| Formula | Space group | Case | Functional | Remark | Result |
|---|---|---|---|---|---|
| GePtSe | No. 29 | at 600 kelvin | r²SCAN | - | lattice thermal conductivity within one 100 nm grain (a) 4.7 W/(m K); lattice thermal conductivity within one 100 nm grain (b) 3.6 W/(m K); lattice thermal conductivity within one 100 nm grain (c) 5.1 W/(m K) |
| monopotassium phosphate (KH2PO4) | No. 43 | - | r²SCAN | - | vibrational free energy (50 K) 135 meV/atom; vibrational free energy (100 K) 134 meV/atom; vibrational free energy (200 K) 125 meV/atom; vibrational free energy (298 K) 111 meV/atom; vibrational free energy (600 K) 42 meV/atom; vibrational free energy (1000 K) -94 meV/atom |
| Cs2Te5 | No. 63 | mobile electrons | HSE06 with spin–orbit coupling | - | Seebeck coefficient at 900 K (doping 1e+18 per cm³) -500 μV/K; Seebeck coefficient at 900 K (doping 1e+19 per cm³) -428 μV/K; Seebeck coefficient at 900 K (doping 1e+20 per cm³) -242 μV/K; Seebeck coefficient at 900 K (doping 1e+21 per cm³) -85 μV/K |
| Ga2MnSe3Te | No. 1 | - | r2SCAN+rVV10 and PBEsol+U | signs depend on the cell's orientation | piezoelectric stress coefficient (e11) 0.04 C/m²; piezoelectric stress coefficient (e12) -0.01 C/m²; piezoelectric stress coefficient (e13) 0.00 C/m²; piezoelectric stress coefficient (e14) -0.04 C/m²; piezoelectric stress coefficient (e15) -0.03 C/m²; piezoelectric stress coefficient (e16) 0.00 C/m² |
| BaSi2Sr3 | No. 26 | at 300 kelvin | r²SCAN | - | frequency below which heat is carried (50%) 34 cm-1; frequency below which heat is carried (90%) 111 cm-1 |
| Na2Ca3B5O8(SO4)2(OH)2Cl | C2/c | - | r²SCAN | - | rms displacement along one axis at 298 K (Na) 0.141 Å; rms displacement along one axis at 298 K (Ca) 0.091 Å; rms displacement along one axis at 298 K (H) 0.165 Å; rms displacement along one axis at 298 K (B) 0.077 Å; rms displacement along one axis at 298 K (S) 0.084 Å; rms displacement along one axis at 298 K (Cl) 0.126 Å |
| NaLa2RuO6 | P21/c | - | r2SCAN and HSE06 | - | electronic permittivity 4.70; ionic permittivity 16.4; refractive index 2.17; birefringence 0.064; reflectance below the gap 0.136; electronic polarisability 17.6 Å³ per formula unit |
| Be2S3Zn | No. 43 | at 300 kelvin | r²SCAN | - | frequency below which heat is carried in 100 nm grains (50%) 83 cm-1; frequency below which heat is carried in 100 nm grains (90%) 238 cm-1 |
| beta-PbO | Pbcm | at 300 K | r2SCAN+rVV10 | - | cubic forces at classical thermal displacements percent of harmonic 19; four phonon percent of heat carrying phonons scattering 12; tunnelling percent of conductivity 7 |
| ClErMoO4 | No. 12 | at 300 kelvin | r²SCAN | - | frequency below which heat is carried in 100 nm grains (50%) 54 cm-1; frequency below which heat is carried in 100 nm grains (90%) 247 cm-1 |
| merwinite (tricalcium magnesium disilicate) | - | - | r²SCAN | - | highest polar longitudinal frequency 1075 cm-1 |
| Au3GeP7 | No. 11 | - | r2SCAN with spin–orbit coupling | The undoped crystal's own electrons and holes change the coefficient by 10 μV/K or more up to 10²⁰ per cm³ at 300 K, up to 10²¹ at 600 K and up to 10²¹ at 900 K, and the second set's often at heavier doping and lower temperature too. Those values hang on the overlap, and on giving electrons and holes the same relaxation time. r2SCAN can close a real gap. HSE06 gives these bands no gap | undoped conductivity over relaxation time (best conducting, 300 K) 29 ×10¹⁸ per Ω m s; undoped conductivity over relaxation time (best conducting, 600 K) 33 ×10¹⁸ per Ω m s; undoped conductivity over relaxation time (best conducting, 900 K) 38 ×10¹⁸ per Ω m s; undoped conductivity over relaxation time (second, 300 K) 28 ×10¹⁸ per Ω m s; undoped conductivity over relaxation time (second, 600 K) 31 ×10¹⁸ per Ω m s; undoped conductivity over relaxation time (second, 900 K) 35 ×10¹⁸ per Ω m s |